At the r2SCAN+rVV10 level, rhombohedral Y3Te2 in R-3m, no. 166 shows a largest local spin moment inside an integration sphere of 0.16 Bohr magnetons.
At the r2SCAN+rVV10 level, KPbBiSe3 in P21/m shows an effective mass of holes at 6° to the ab-plane normal of 0.72 m0, a m_h* along b of 1.1 m0 and a m_h* (6° from a) of 1.4 m0.
According to r2SCAN meta-GGA, orthorhombic CaYNiS3 in Cmcm, no. 63 has a minimum Ni–S interatomic distance of 2.29 angstrom, a minimum Y–S interatomic distance of 2.72 angstrom and a minimum Ca–S interatomic distance of 2.85 angstrom.
At the r2SCAN+U level, SrMn4O8 in R-3m shows a logarithmic volume derivative of the magnetic moment of 0.39 and a modulus of hydrostatic compression of 84.3 GPa.